Computed values

tetragonal Zr₂Pd₂GaSb (I4̄2d); r2SCAN; electrons per atom (filled shells, Ga 4p) 2.5; band centre from the valence band top (filled shells, Ga 4p) -1.78 eV; electrons per atom (filled shells, Sb 5s) 1.5; band centre from the valence band top (filled shells, Sb 5s) -10.05 eV; electrons per atom (filled shells, Sb 5p) 3.7; band centre from the valence band top (filled shells, Sb 5p) -3.33 eV
Mg2Ir2Al (P4/mbm); r2SCAN; electrons per atom (filled shells, Ir 5d) 8.4; band centre from the Fermi level (filled shells, Ir 5d) -3.05 eV; electrons per atom (filled shells, Al 3p) 2.5; band centre from the Fermi level (filled shells, Al 3p) -3.85 eV